Computed values

1. GaAl₃Pd₂Pt₂Zr₄ in Imm2, no. 44: r2SCAN mean distance from Al to its 11 nearest neighbours 2.877 Å
2. In₃Al₅Cu₄Fe₂ in C2, no. 5: r2SCAN mean distance from Al to its 11 nearest neighbours 2.776 Å, mean distance from In to its 11 nearest neighbours 2.822 Å
3. Cd₁₁AlFe₂ in Cm, no. 8: r2SCAN mean distance from Al to its 11 nearest neighbours 3.040 Å, mean distance from Cd to its 11 nearest neighbours 3.059 Å
4. Zr8Al3In in Imm2: r2SCAN mean distance from Al to its 11 nearest neighbours 3.064 Å